bare TiN(100), reaction [C4H9S]* + InMe3 → Me* + [C4H9S]InMe2 (InMe3 = trimethylindium) at a full inhibitor layer of butanethiol (bound by BuSH → C4H9S* + ½ H2; 5.6 per nm²), 1.78 nm² cell, gas at 10 Pa
functional: transition-state theory on r2SCAN+rVV10
remark: not checked against measurements; from a constrained structure, not a true saddle; the constraint may raise the top; the reference layer relaxed to a lower form; with estimated vibrations
log10 of the reaction probability per collision (250 °C): -21.0

clean Ru(0001) surface, reaction C8H20NSi* → CH2* + C7H18NSi* at a full inhibitor layer of (tert-butyl)(dimethylamino)dimethylsilane (bound by SiMe2(tBu)(NMe2) → SiC8H20N* + ½ H2; 1.9 per nm²), supercell area of 1.57 nm²
functional: transition-state theory on rev-vdW-DF2//r2SCAN+rVV10
remark: r2SCAN+rVV10 missed its lab check on layers' densities and losses; other bonds change too; with estimated vibrations
Arrhenius activation energy of the forward reaction (250 °C): 0.49 eV
log10 of the rate constant of the forward reaction in s⁻¹ (250 °C): 8.3
log10 of the forward rate per site in s⁻¹, ignoring the reverse reaction (250 °C): 8.3

bare amorphous HfO<sub>2</sub> surface, HfCl4 adsorbed on a full inhibitor layer of aniline (bound by aniline → C6H6N* + H*; 1.7 per nm²), supercell area 1.19 nm², p<sub>gas</sub> = 10 Pa
functional: transition-state theory on HSE06-D3(BJ)//r2SCAN+rVV10
remark: not checked against measurements; one patch of a glass that a learned potential made; with estimated vibrations
log10 of the equilibrium fractional coverage by the intact molecule, ignoring reactions (250 °C): 0.0

amorphous SiO<sub>2</sub> surface with an OH density of 4.1 nm⁻², reaction O-H* + Ru(acac)2(CO)2 → O-Ru(acac)(CO)2* + Hacac (Ru(acac)2(CO)2 = bis(acetylacetonato)dicarbonylruthenium) at a full inhibitor layer of (dimethylamino)trimethylsilane (bound by SiMe3(NMe2) + H* → SiC3H9* + C2H7N; 2.8 per nm²), less one molecule per cell,, supercell area of 1.45 nm²
functional: HSE06-D3(BJ)//r2SCAN+rVV10
remark: not checked against measurements; one patch of a glass that a learned potential made; the slab has a lower form; the top may be a constrained point on the way into the layer
transition-state energy (relative to the separated reactants): 0.31 eV
shift of the transition-state energy by the inhibitor (inhibited less uninhibited surface, each at its best site): 0.71 eV

clean Pt(111) surface, reaction MoCl5 → MoCl4* + Cl* at a full inhibitor layer of pyridine (bound by pyridine → C5H4N* + ½ H2; 4.2 per nm²), supercell area of 1.67 nm²
functional: rev-vdW-DF2//r2SCAN+rVV10
remark: not checked against measurements; a product has no bond to the surface, and might desorb
reaction energy (from the separated reactants to the adsorbed products): -0.99 eV

bare W(110), reaction WF6 → WF5* + F* at a full inhibitor layer of acetic acid (bound by AcOH → C2H3O2* + ½ H2; 7.4 per nm²), 1.48 nm² cell
functional: optB88-vdW//r2SCAN+rVV10
remark: not checked against measurements; the inhibitors move aside, over an unknown barrier
reaction energy (from the separated reactants to the adsorbed products): 0.09 eV

bare Co(0001), reaction [C4H7O]* + MoCl5 → Cl* + [C4H7O]MoCl4* at a full inhibitor layer of butanal (bound by butanal → C4H7O* + ½ H2; 6.1 per nm²), less one molecule per cell,, 1.47 nm² cell
functional: r2SCAN+rVV10
remark: the reference layer relaxed to a lower form
reacting Mo-O distance at the transition state: 2.07 Å
reacting Mo-Cl distance at the transition state: 3.26 Å
reacting Cl-Co distance at the transition state: 2.27 Å

Si(110), with one H on each top Si atom, reaction MoCl5 → MoCl5* (in which the surface's Si-Si bond parts), 1.25 nm² cell
functional: r2SCAN+rVV10
remark: this method missed its lab check on barriers
activation barrier (from the adsorbed state): 0.55 eV
transition-state energy (relative to the separated reactants): 0.06 eV

Si0.5Ge0.5(100)-(2×1), with one H on each dimer atom, reaction Si-H* + B2H6 → Si-B2H5* + H2, 1.22 nm² cell
functional: optB88-vdW//r2SCAN+rVV10
remark: r2SCAN+rVV10 missed its lab check on barriers; an approximate top, which may be no true saddle; one random arrangement of the alloy
activation barrier (from the adsorbed state): 1.75 eV
transition-state energy (relative to the separated reactants): 1.48 eV

bare Cu(110), reaction C4H9S* → C4H9* + S* at a full inhibitor layer of butanethiol (bound by BuSH → C4H9S* + ½ H2; 5.6 per nm²), 1.08 nm² cell
functional: transition-state theory on rev-vdW-DF2//r2SCAN+rVV10
remark: r2SCAN+rVV10 missed its lab check on layers' densities and losses; other bonds change too; with estimated vibrations
Arrhenius activation energy of the forward reaction (250 °C): 1.11 eV
log10 of the rate constant of the forward reaction in s⁻¹ (250 °C): 2.8
log10 of the forward rate per site in s⁻¹, ignoring the reverse reaction (250 °C): 2.8

a-Si<sub>3</sub>N<sub>4</sub> slab terminated by NH<sub>2</sub> (4.3 nm⁻²) and NH (4.3 nm⁻²), reaction N-H* + Hf(NMe2)4 → N-Hf(NMe2)3* + HNMe2 (Hf(NMe2)4 = tetrakis(dimethylamido)hafnium) at a full inhibitor layer of (3-aminopropyl)triethoxysilane (bound by APTES → SiC9H22NO3* + H*; 1.7 per nm²), supercell area 1.16 nm², p<sub>gas</sub> = 10 Pa
functional: transition-state theory on ωB97M-V//r2SCAN+rVV10
remark: not checked against measurements; an unconfirmed saddle; its edge-sharing tetrahedra may be unusually reactive; one patch of a glass that a learned potential made; the reference layer relaxed to a lower form; the slab has a lower form; with estimated vibrations
log10 of the rate constant of the reaction from the adsorbed state in s⁻¹ (250 °C): 4.4

hydroxylated wurtzite ZnO(0001), with 5.6 bridging OH per nm², reaction O-H* + HfCp(NMe2)3 → O-Hf(C5H5)(NMe2)2* + HNMe2 (HfCp(NMe2)3 = (cyclopentadienyl)tris(dimethylamido)hafnium), 1.08 nm² cell
functional: r2SCAN+rVV10
remark: other bonds change too; the polar slab has an unscreened field
length of the new Hf-O bond in the product: 2.14 Å